First-principles data

[r2SCAN shifted to the HSE06 gap + SOC] monoclinic BiBrI2 in C2/m, no. 12: refractive index n for 589 nm light polarised at 39° to the c axis = 2.96, index of refraction for b-polarized light (589 nm) = 3.18, n(589 nm) at 19° from the a axis = 3.67
[r2SCAN+rVV10 shifted to the HSE06 gap] monoclinic Br6CsNbTl in C2/c, no. 15: refractive index n for 589 nm light polarised at 27° to the c axis = 1.98, index of refraction for b-polarized light (589 nm) = 1.99, n(589 nm) at 22° from the a axis = 2.08
[r2SCAN shifted to the HSE06 gap] columbite-type O2Sn: refractive index along the a axis at 589 nm = 1.99, index of refraction for b-polarized light (589 nm) = 1.99, refractive index along the c axis at 589 nm = 2.02; vs lab value: O2Sn (cassiterite, P42/mnm): refractive index 1.997 (single crystal, at 589 nm, in the basal plane), refractive index 2.093 (single crystal, at 589 nm, along c, 298 K)
[r2SCAN+rVV10 shifted to the HSE06 gap] rhombohedral Br2CLa2 in R-3m, no. 166: no(589 nm) = 2.33, refractive index along the c axis at 589 nm = 2.72
[r2SCAN shifted to the HSE06 gap] InTa(PO4)2 in C2/m: index of refraction for b-polarized light (589 nm) = 1.84, n(589 nm) at 19° from the a axis = 1.85, refractive index n for 589 nm light polarised at 21° to the c axis = 1.89
[r2SCAN shifted to the HSE06 gap] monoclinic H4Rb2Sn in P2_1/m, no. 11: refractive index n for 589 nm light polarised at 8° to the c axis = 1.93, refractive index at 589 nm for light polarized almost perpendicular to the bc plane = 2.04, index of refraction for b-polarized light (589 nm) = 2.04
[r2SCAN shifted to the HSE06 gap] EuAl2O(BO3)2 in R32: no(589 nm) = 1.58, refractive index along the c axis at 589 nm = 1.53
[r2SCAN+rVV10 shifted to the HSE06 gap] monoclinic C6H3Li2N3O7 in P2_1, no. 4: n(589 nm) at 42° from the a axis = 1.57, index of refraction for b-polarized light (589 nm) = 1.77, refractive index n for 589 nm light polarised at 36° to the c axis = 1.85
[r2SCAN shifted to the HSE06 gap] orthorhombic CaCsF5Rb2 in Immm, no. 71: refractive index along the a axis at 589 nm = 1.46, index of refraction for b-polarized light (589 nm) = 1.45, refractive index along the c axis at 589 nm = 1.46
[r2SCAN+rVV10 shifted to the HSE06 gap] monoclinic ordered Mg0.5Zn0.5Te in Cm, no. 8: refractive index n for 589 nm light polarised at 15° to the c axis = 2.66, index of refraction for b-polarized light (589 nm) = 2.68, n(589 nm) at 12° from the a axis = 2.70
[r2SCAN shifted to the HSE06 gap] orthorhombic AgNaPdSe2 in Cmc2_1, no. 36: refractive index along the a axis at 589 nm = 4.44, index of refraction for b-polarized light (589 nm) = 3.67, refractive index along the c axis at 589 nm = 3.33
[r2SCAN shifted to the HSE06 gap] rutile-type F2Pd: no(589 nm) = 2.03, refractive index along the c axis at 589 nm = 1.94
[r2SCAN shifted to the HSE06 gap] Ba2ZnMoN4 in Pmmn: refractive index along the a axis at 589 nm = 2.61, index of refraction for b-polarized light (589 nm) = 2.89, refractive index along the c axis at 589 nm = 2.54
[r2SCAN shifted to the HSE06 gap] rhombohedral B2O6PbPd in R-3, no. 148: no(589 nm) = 2.75, refractive index along the c axis at 589 nm = 2.56
[r2SCAN+rVV10 shifted to the HSE06 gap] trigonal Cl6HgIrTl in P312, no. 149: no(589 nm) = 2.16, refractive index along the c axis at 589 nm = 2.07
[r2SCAN+U shifted to the HSE06 gap] rhombohedral B6CoO12Ra2 in R-3, no. 148: no(589 nm) = 1.74, refractive index along the c axis at 589 nm = 1.66